First-principles data

Q: What does r²SCAN give for Ti6MnFe5 intermetallic (Immm, no. 71)?
A: The formation enthalpy is -0.21 eV per atom.

Q: What does r²SCAN give for PaPt3 (P63/mmc)?
A: The formation enthalpy is -1.09 eV per atom.

Q: What does r²SCAN give for Mo3Cr5 intermetallic (Cmmm, no. 65)?
A: The formation enthalpy is 0.06 eV per atom.

Task: estimate the r2SCAN+U result for Fe2CrTi3P6O24 (P1, no. 1).
Answer: formation enthalpy -2.62 eV per atom

Q: What does r²SCAN give for Zr3AsN (Cmcm, no. 63)?
A: The formation enthalpy is -1.45 eV per atom.

Q: What does r²SCAN give for YAu4Ga2Al intermetallic (R-3m, no. 166)?
A: The formation enthalpy is -0.48 eV per atom.

Task: estimate the r²SCAN result for ScTi5Ir6 intermetallic (Immm, no. 71).
Answer: formation enthalpy -0.96 eV per atom

Q: What does r2SCAN+U give for FeLaCaSbO6 (P1, no. 1)?
A: The formation enthalpy is -2.62 eV per atom.

Q: What does r2SCAN+rVV10 give for the cesium nickel platinum selenide Cs2Ni2PtSe4 (Fmmm, no. 69)?
A: The formation enthalpy is -0.79 eV per atom.

Task: estimate the r²SCAN result for the lanthanum iridium aluminum silicide La3IrAl3Si2 (P-62m, no. 189).
Answer: formation enthalpy -0.79 eV per atom

Task: estimate the r²SCAN result for Nb5Cr4Al (P4/mmm).
Answer: formation enthalpy 0.09 eV per atom

Q: What does r²SCAN give for CsNaAgF6 (C2)?
A: The formation enthalpy is -1.96 eV per atom.

Q: What does r²SCAN give for Sc5Pd2Al4 intermetallic (Pbam, no. 55)?
A: The formation enthalpy is -0.69 eV per atom.

Q: What does r²SCAN give for SrZn2F7 (Cmmm)?
A: The formation enthalpy is -2.75 eV per atom.

Task: estimate the r²SCAN result for Sc6P5Se (C2/m, no. 12).
Answer: formation enthalpy -1.77 eV per atom

Q: What does r²SCAN give for CaCoZn2Ga (P4/mmm)?
A: The formation enthalpy is -0.17 eV per atom.